surface-chlorinated (-111)-oriented monoclinic HfO2 carrying 2.3 terminally bound and 6.9 bridge-bonded Cl per nm², reaction Cl* + Hf(MeCp)2Me(OMe) → OMe* + Hf(MeCp)2MeCl (Hf(MeCp)2Me(OMe) = methoxo(methyl)bis(methylcyclopentadienyl)hafnium), lateral cell area: 1.31 nm² / r2SCAN+rVV10 (remark: not checked against measurements; includes the strain of a crowded layer) / reaction energy (from the separated reactants to the adsorbed products) -0.98 eV / reaction energy (from the separated reactants to the separated products) -0.36 eV / desorption energy of the gaseous product 0.62 eV
bare TiN(100) slab, reaction Ru(acac)2(CO)2 → Ru(acac)(CO)2* + acac* (Ru(acac)2(CO)2 = bis(acetylacetonato)dicarbonylruthenium), lateral cell area: 1.78 nm² / r2SCAN+rVV10 (remark: not checked against measurements) / reaction energy (from the separated reactants to the adsorbed products) -4.28 eV